Simulation summary

CaTlI3 (Pnma, No. 62) was studied in PBE0, where its PBE0 band gap equals 4.25 eV.